| crystal | system | functional | remark | result |
|---|---|---|---|---|
| β-Si3N4(0001) (NH2: 6.0 nm⁻², NH: 6.0 nm⁻²) | etch step (*N)2(*NH)GeF + H2O(g) → (*N)2GeF(OH)···*NH2 (H2O adding across the Ge-N back bond (to *NH); Ge in place of the reacting Si atom), computational cell spanning 1.50 nm² in the surface plane | r2SCAN+rVV10 | - | slab HOMO energy vs. vacuum before the reaction step -4.49 eV; LUMO level of the slab before the etch step (E_vac = 0) -0.59 eV; μ⊥(TS) − μ⊥(initial surface) per cell, positive toward the vacuum -0.07 e Å |
| (101)-oriented α-cristobalite SiO2 with 4.9 single surface silanol groups per square nanometer | etch step (*O)SiF3 + SF4(g) → *OSF3 + SiF4(g) (SF4 breaking the last Si-O back bond; once the site has reacted with 2 HF), computational cell spanning 1.63 nm² in the surface plane | r2SCAN+rVV10 | - | slab HOMO energy vs. vacuum before the reaction step -8.26 eV; LUMO level of the slab before the etch step (E_vac = 0) -1.62 eV; highest occupied eigenvalue of the reacted slab, referenced to the vacuum level, with no gas-phase products present -8.35 eV; lowest unoccupied orbital energy ε_LUMO of the slab relative to E_vac (post-step, any volatile product removed) -2.96 eV |
| amorphous Si2N2O surface with 1.7 NH2/nm², 3.4 OH/nm² and 3.4 NH/nm² | etch step (*NH)2(*O)SiF + HF(g) + H2O(g) → (*NH)(*O)SiF2 + *NH2 + H2O(g) (HF breaking the Si-N back bond, with H2O as the proton's relay), before its 1.71 Å bond breaks, the reacting Si has bonded neighbors F at 1.59 Å, O at 1.64 Å and N at 1.69 and 1.71 Å, simulation cell area 1.18 nm² | r2SCAN+rVV10 | one patch of a glass that a learned potential made; one site of one small amorphous model; the surface is metastable, as it has a lower form | slab HOMO energy vs. vacuum before the reaction step -5.53 eV; LUMO level of the slab before the etch step (E_vac = 0) -1.09 eV; μ⊥(TS) − μ⊥(initial surface) per cell, positive toward the vacuum -0.10 e Å; Hirshfeld charge at the saddle point on the N atom taking part in the reaction -0.28 e |
| H-Si(111) surface with each top Si atom singly terminated | etch step (*Si)SiF3 + HF(g) + H2O(g) → *SiH + H2O(g) + SiF4(g) (HF breaking the last Si-Si back bond, with H2O as the proton's relay), computational cell spanning 1.15 nm² in the surface plane | r2SCAN+rVV10 | its k-points omit Γ, so the gap may be too wide | slab HOMO energy vs. vacuum before the reaction step -5.49 eV; LUMO level of the slab before the etch step (E_vac = 0) -4.06 eV; highest occupied eigenvalue of the reacted slab, referenced to the vacuum level, with no gas-phase products present -5.05 eV |